DFT results

B$_3$AlNAs$_2$P (Amm2); HSE06; electron effective mass m* 0.32 m0
Zr$_5$GeN$_8$ (I-4); r²SCAN; electron effective mass m* 0.57 m0
GeGaSbSe (P3m1), 2D slab, 2L; optB86b-vdW; electron effective mass m* 0.12 m0
cadmium nickel fluoride (CdNiF$_4$) (Cmmm); r²SCAN; electron effective mass m* 0.49 m0
hafnium tin oxide (HfSn$_3$O$_8$) (P2); OFR2; electron effective mass m* 0.28 m0
tin zirconium bromide (SnZrBr$_6$) (R-3); r2SCAN+D3(BJ)-ATM; electron effective mass m* 0.57 m0
rubidium indium bismuth bromide (Rb$_2$InBiBr$_6$) (R3); HLE16; electron effective mass m* 0.66 m0
lead zinc selenide (PbZnSe$_2$) (P6$_3$mc); r2SCAN-L; electron effective mass m* 0.28 m0
ordered Sn$_{1.5}$Si$_{1.5}$N$_4$ (Pm); MS2; electron effective mass m* 0.29 m0
SbNSe (P2$_1$/c); LDA (remark: doubtful); electron effective mass m* 0.60 m0
beryllium zinc mercury telluride (BeZn$_2$Hg$_2$Te$_5$) (P1); PBEsol; electron effective mass m* 0.06 m0
TlNiGaF6 (P312); PBEsol; electron effective mass m* 4.02 m0
Sr$_4$Ca$_2$SSe$_3$Te$_2$ (C2/m); PBEsol (remark: doubtful); electron effective mass m* 0.35 m0
AlS (C2/m); rev-vdW-DF2; electron effective mass m* 1.02 m0
NaScP$_2$O$_7$ (C2); PBEsol (remark: doubtful); electron effective mass m* 2.85 m0
monoclinic GaTe (C2/m); GLLB-SC; electron effective mass m* 0.24 m0
cesium palladium hydride (Cs$_2$PdH$_2$) (Pnnm); r²SCAN (remark: doubtful); electron effective mass m* 0.95 m0
BaGe$_7$As$_{12}$ (R-3); PBEsol; electron effective mass m* 0.44 m0
ordered GaSe$_{0.5}$S$_{0.5}$ (R3m), 2D slab, 2L; r2SCAN+D3(BJ); electron effective mass m* 0.43 m0
zirconium titanium tin sulfide (ZrTi$_2$Sn$_2$S$_{10}$) (C2/m), 2D slab, 1 layer thick; SOGGA; electron effective mass m* 0.62 m0
cesium silver tin chloride (CsAgSnCl$_6$) (P312); HSEsol; electron effective mass m* 1.04 m0
SnGeTe$_2$S$_2$ (C2); LDA (remark: doubtful: the gap is so narrow that the bands may be inverted); electron effective mass m* 0.24 m0
Rb$_2$Na$_2$Cd$_2$Te$_3$Se (Pm); PBEsol; electron effective mass m* 0.18 m0
cesium rubidium lead bromide (Cs$_3$RbPb$_4$Br$_{12}$) (Im-3m); mTASK; electron effective mass m* 0.25 m0